Computed values

r2SCAN+rVV10 run on α-cristobalite SiO2(101) with a single-silanol density of 4.9 nm⁻², band of the O-H stretch of weakly hydrogen-bonded OH bonded to Si (one mode per cell) at the reacting site before the step O-Ru(C5H5)* + H2O + H2O → O-Ru(OH)* + CpH + H2O (earlier: RuCp2 binds at O-H and loses Cp as CpH), cell covering 1.6 square nanometres (remark: such values missed their lab check in r2SCAN+rVV10) finished: vibrational frequency in the harmonic approximation = 3684 cm-1, harmonic band position after H → D exchange = 2683 cm-1